Calculated properties

RhMn₂Sc₃Ge₃ (space group No. 38)
functional: r²SCAN
mean Bader basin volume (Sc): 11.3 Å³
mean Bader basin volume (Mn): 14.8 Å³
mean Bader basin volume (Rh): 20.8 Å³
mean Bader basin volume (Ge): 23.1 Å³

Ag₆SrO₄ (space group No. 52)
functional: r²SCAN
mean Bader basin volume (Ag): 19.0 Å³
mean Bader basin volume (Sr): 16.4 Å³
mean Bader basin volume (O): 12.6 Å³

Ga₂AgMg₃ (space group No. 123)
functional: r²SCAN
mean Bader basin volume (Mg): 6.5 Å³
mean Bader basin volume (Ag): 30.3 Å³
mean Bader basin volume (Ga): 30.5 Å³

AgRh₄Ca₂Sb₃ (space group No. 115)
functional: r²SCAN
mean Bader basin volume (Ca): 14.2 Å³
mean Bader basin volume (Rh): 22.0 Å³
mean Bader basin volume (Ag): 19.0 Å³
mean Bader basin volume (Sb): 23.6 Å³